DFT results

According to r2SCAN+rVV10, InAlNbSe$_5$ in P1 has a maximum on-site magnetic moment of 0.31 μB, a magnetization of 0.00 T, an unsigned degree of spin polarisation at E$_F$ of 0.00 % and an energetic preference for ferromagnetism over the lowest-lying alternative ordering of -9 meV per magnetic atom.
According to r²SCAN, Sc$_2$Mg$_3$Co$_3$ in P$\bar{3}$m1 (remark: the magnetic order is undecided) has a maximum on-site magnetic moment of 1.67 μB, a magnetization of 0.27 T, an unsigned degree of spin polarisation at E$_F$ of 32 % and an energetic preference for ferromagnetism over the lowest-lying alternative ordering of 0.0 meV per magnetic atom.
According to r2SCAN+U, NaCaFeO2F2 in P4/nmm has a maximum on-site magnetic moment of 3.87 μB, a magnetization of 0.00 T and an energetic preference for ferromagnetism over the lowest-lying alternative ordering of -246 meV per magnetic atom.
At the r²SCAN level, Y4B3 in Cmcm (remark: the magnetic order is undecided) shows a maximum on-site magnetic moment of 0.20 μB, a magnetization of 0.00 T and an unsigned degree of spin polarisation at E$_F$ of 1 %.